{"compound": "calcium nickel silicide (CaNi₅Si₃)", "space_group": "Cmcm, No. 63", "system": "(001) slab", "method": "r2SCAN", "remark": "on (001), C next to Ca and Ni, O to Ca, Ni and Si", "energy barrier for CO dissociation from the molecularly adsorbed state (r²SCAN) [eV]": 2.03, "r2SCAN TS energy for CO dissociation relative to the gas-phase molecule and clean surface [eV]": -0.26}
{"compound": "κ-W₄Hf₉B(101̄0)", "method": "r2SCAN", "remark": "on the second side of (10−10), next to Hf", "energy barrier for CO dissociation from the molecularly adsorbed state (r²SCAN) [eV]": 0.42, "r²SCAN co-adsorption energy of adjacent CO fragments [eV]": -5.73}